Simulation summary

formula & symmetry & case & theory & atomic volume [Å³/atom] \\
\hline
Ta6HfC7 & Immm & - & r²SCAN+rVV10 & 11.2 \\
rhombohedral SrAl$_2$TiO$_6$ & R32, rhombohedral & at 3 GPa & rigid-ion Morse (force field) & 10.4 \\